Calculated properties

Ta at the coincidence interface of Rh(111) with Ta-terminated WC-type TaN(0001), one solute atom per 1.00 nm², matched at 16:13 surface cells, rotated by 13.9°, TaN strained by 1.5% and 1.5%
functional: r2SCAN
remark: not checked against measurements; an idealized interface, with no sites tried inside the TaN; the host has moments that may be an artifact; the conductor would break within itself first
free-surface segregation energy of a solute from a substitutional site in bulk Rh to the TaN fracture surface (negative if bound): 3.29 eV

a-In–Ga–Zn–O with cation ratio In:Ga:Zn = 1:2:1, O atom (bonded to 3 Ga and 1 Zn; 3.04 Å from the defect) at interstitial H (charge +1; as a hydroxyl; nearest metals Ga at 2.4 Å, Ga at 2.4 Å, Zn at 2.6 Å, Zn at 2.7 Å and In at 2.8 Å)
functional: LAK on r2SCAN geometries
remark: such values missed their lab check; a learned potential made the glass
¹⁷O quadrupole coupling C_Q (eQV_zz/h): 3.38 MHz